First-principles data

Within DFT-r2SCAN, tetragonal strontium iron oxide (Sr2FeO4) (I4/mmm) (++−− spin pattern) is found to have a magnetic moment per atom of 0.00 μB/atom.

orthorhombic CoPS (Pmn21) was studied in PBE0, where its calculated direct gap E_g,dir equals 2.479 eV and its median of the optical transition energies equals 5.071 eV.

Within DFT-PBEsol, monoclinic W-Ta-Mo-Al compound W3Ta2MoAl2 (Pm) is found to have an E_f of -0.15 eV/atom.

tetragonal Sc-Co-Ag compound Sc3CoAg2 (P4/mmm) (under biaxial strain of +2.25% in the (001) plane) was studied in LAK, where its magnetic moment per atom equals 0.09 μB/atom.

orthorhombic La-Rh-Li compound La4RhLi3 (Pmm2) (constrained to the La4RhCu3 lattice) was studied in DFT-PBEsol, where its θ_D from the mean sound velocity equals 115.5 K.

Au6In2Ag (C2/m) was studied in WC, where its near-Fermi-level density of states (DOS, window half-width ≈ 0.2 eV) equals 0.241 states/eV per atom.

orthorhombic sodium nickel oxide (Na2NiO2) (Immm) (under biaxial strain of -1% in the (100) plane) was studied in DFT-r2SCAN, where its length of lattice vector a equals 2.840 Å, its b-axis lattice constant equals 4.488 Å, its unit-cell edge length c equals 9.345 Å, its calculated density equals 3.811 g/cc, its average nearest-neighbor distance equals 2.042 Å and its d_min(Na–first shell) equals 2.282 Å.

trigonal cesium lithium chromium bromide (Cs2LiCrBr6) (P-3m1) (120° spiral spin structure) was studied in LDA+U, where its highest spin moment of any atom equals 2.983 μ_B and its ΔE relative to the FM-initialised state equals 0.157 meV per Cr atom.

KBrCl6 (C2/m) was studied in DFT-r2SCAN, where its calculated direct gap E_g,dir equals 2.058 eV.

cubic molybdenum oxide (MoO2) (Pa-3) (sheared by +3.6% between the [001] and [110] axes) was studied in DFT-HSE06, where its calculated energy band gap equals 0.00 eV.

Within WC, FeGaAl (I4mm) is found to have a lowest zone-centre optic mode frequency (negative when imaginary) of 210.7 1/cm.

Co3CuInSb (P3m1) was studied in N12, where its V/N equals 13.2 Å3/atom.